Q: What does EAM (force field) give for a (0 0 1)-oriented β-W surface (5.7 Å thick)?
A: The surface energy is 2.38 J/m².
Measurements on W (Im-3m) find a mean surface energy of 2.9 J/m² (crystal-vapour).